Computed values

According to GGA-PBEsol, ScNbO4 (space group C2/c) has an energy difference ΔE with respect to the P-4m2 phase of -89.33 meV per atom.